Calculations on intermetallic Ti6Zn5Al (Cmmm) with DFT (r2SCAN) yield a G-modulus of 35.3 GPa, a tensile modulus of 96.8 GPa, a Poisson's ratio of 0.37, a mass density of 5.77 g/cm^3, a bulk modulus B of 124 GPa and a universal anisotropy index A^U of 50.